Ge2N8Si3Sn (space group Pm, no. 6), neutral germanium monovacancy (site 1 of 2), vs. pure elements, 28 atoms/cell by MACE-MPA-0 (machine-learned potential) -> E_form 7.8 eV
Li3Ag (space group Fm-3m), neutral Li vacancy (next to 8 Li), 32-atom cell, Ag-rich by MACE-MPA-0 (machine-learned potential) -> E_form 0.2 eV
ordered Hf0.5Ti0.5N (space group P4/mmm, no. 123), neutral nitrogen monovacancy (next to 4 Hf and 2 Ti), vs. pure elements, 32 atoms/cell by r²SCAN -> E_form 3.9 eV
AsGaInP (space group P3m1, no. 156), neutral arsenic monovacancy (site 3 of 3), vs. pure elements, 36 atoms/cell by PET-OMat-S (machine-learned potential) -> E_form 1.5 eV
ordered Cd0.5Zn0.5Te (space group P1, no. 1), neutral tellurium monovacancy (site 4 of 4), vs. pure elements, 32 atoms/cell by r²SCAN -> E_form 2.8 eV
AsGaInSb (space group Pm, no. 6), neutral arsenic monovacancy (next to 3 Ga and 1 In), vs. pure elements, 32 atoms/cell by MS2 (remark: doubtful: it includes the strain energy of another functional's geometry) -> E_form 2.5 eV
germanium nitride (space group I-43d, no. 220), neutral fluorine interstitial, vs. pure elements, 28 atoms/cell by LAK (remark: doubtful: it includes the strain energy of another functional's geometry) -> E_form 1.4 eV
Al2In3N6Sc (space group P3m1, no. 156), neutral nitrogen monovacancy (next to 1 In and 3 Sc), vs. pure elements, 36 atoms/cell by MACE-MPA-0 (machine-learned potential) -> E_form 3.1 eV